Calculated properties

Calculations on Sc$_{6}$SbP$_{2}$Se$_{3}$ (space group C2/m) with DFT-r2SCAN yield a states at the Fermi level of 0.37 per eV per atom.

Calculations on C$_{8}$H$_{10}$O$_{4}$ (space group P$\bar{1}$) with r2SCAN+rVV10 yield an energy above hull of 158 meV/atom, a cohesive energy of 4.84 eV/atom and a density of 1.50 g/cm³.

With DFT-r2SCAN, we obtain for PdPt$_{5}$Cu$_{4}$ (space group P4/mmm) a reflectance (450 nm) of 57 %, a reflectance (550 nm) of 67 %, a reflectance (633 nm) of 70 % and a reflectance (650 nm) of 71 %.

With DFT-HSE06, we obtain for CsZnBe$_{3}$F$_{9}$ (space group P$\bar{6}$c2) a theoretical least direct gap of 8.92 eV and a theoretical band gap with spin-orbit coupling of 8.91 eV.

Calculations on Ba$_{2}$Au$_{3}$Ga$_{4}$Si (space group P$\bar{4}$m2) with DFT-r2SCAN yield a mean Bader basin volume (Ba) of 25.3 Å³, a mean Bader basin volume (Au) of 27.1 Å³, a mean Bader basin volume (Ga) of 17.6 Å³ and a mean Bader basin volume (Si) of 22.6 Å³.

With r2SCAN+U+rVV10, we obtain for CsTl$_{2}$FeCl$_{5}$ (space group I4/mcm) a formation energy of -1.45 eV/atom.

With r2SCAN+U, we obtain for TlNiAlF$_{6}$ (space group P312) a hole mass (in the ab plane) of 2.1 m_e and a hole mass (along c) of 1.1 m_e.

Calculations on RhPd6Pt5 (space group Immm) with DFT-r2SCAN yield a Curie temperature of 375 K, a mean field temperature of 524 K, a Curie Weiss temperature of 457 K and a magnon bandwidth of 873 meV.

Calculations on Gd$_{3}$Ta$_{2}$N$_{6}$ (space group I4/mmm) with DFT-r2SCAN yield a sizes of spin moments (with spin-orbit coupling, Gd) of 6.84 μB.

Calculations on Gd$_{3}$AuO$_{6}$ (space group P$\bar{1}$) with r2SCAN shifted to the HSE06 gap yield a refractive index at 589 nm (at 38° from a) of 2.03, a refractive index at 589 nm (at 28° from c) of 2.25 and a refractive index at 589 nm (at 16° from b) of 2.34.

With DFT-r2SCAN, we obtain for MgPtCuAl (space group F$\bar{4}$3m) a reflectance (450 nm) of 48 %, a reflectance (550 nm) of 43 %, a reflectance (633 nm) of 74 % and a reflectance (650 nm) of 78 %.

With DFT-r2SCAN, we obtain for MnAl$_{6}$Si$_{2}$ (space group P$\bar{6}$2m) an electrons per atom (filled shells, Mn 3d) of 6.2, a band centre from the Fermi level (filled shells, Mn 3d) of -1.71 eV, an electrons per atom (filled shells, Al 3p) of 2.0, a band centre from the Fermi level (filled shells, Al 3p) of -4.52 eV, an electrons per atom (filled shells, Si 3p) of 3.0 and a band centre from the Fermi level (filled shells, Si 3p) of -3.67 eV.